Simulation summary

With LAK, we obtain for interstitial H in a Mo(110)/m-HfO2(010)/Mo(110) stack (3.5 Å from the electrode's outer plane at interface 1, in the monoclinic HfO2, 9.4×10¹³ per cm²) (remark: one site in one model; the defect moves or rebonds away from this site) a number of electrons donated to the metal gate by the defect, Bader partitioning of -0.78 and a Bader partial charge of H of -0.67 e.
With PBEsol, we obtain for Re_5 cluster on the clean GaN(10-10) surface (lowest form found, unreacted with the surface) (remark: the same calculation in r2SCAN+rVV10 missed its lab check; a larger cell may hold a lower, longer shape; rests on an intact structure that is metastable against reacting with the surface; the program warned about an electronic state) an island binding energy per atom with respect to well-separated adatoms (> 0 if bound) of 1.93 eV, a dissociation energy for loss of one atom as an isolated adatom of 2.58 eV and a fragmentation energy into adsorbed clusters of 3 and 2 atoms of 3.17 eV.